{"compound": "K2TlVSe4", "space_group": "I-42m, No. 121", "system": "(001) surface, 15.3 Å thick", "method": "hybrid DFT (HSE06)", "computed minimum direct band gap [eV]": 1.943}
{"compound": "CuAlSSe", "space_group": "I212121, No. 24", "method": "DFT-PBEsol", "computed width of the largest electronic gap close to E_F [eV]": 1.295, "computed energy gap between occupied and unoccupied states [eV]": 1.295}
{"compound": "Hg3As2Cl2", "space_group": "P-1, No. 2", "system": "neutral vacant Cl site (VCl), simulation box of 35 atoms", "method": "rVV10", "remark": "doubtful: the moment doesn't fit the electron count, so bands are partly filled on this k-mesh", "cell spin magnetic moment [Bohr magnetons]": 0.500, "maximum atom-resolved spin moment [Bohr magnetons]": 0.168}
{"compound": "Ca3ZnN", "space_group": "Pm-3m, No. 221", "system": "N-site As (AsN), 1-in-8 replacement", "method": "vdW-DF", "electronic density of states near the Fermi level (within about 0.4 eV) [states/eV per atom]": 0.683}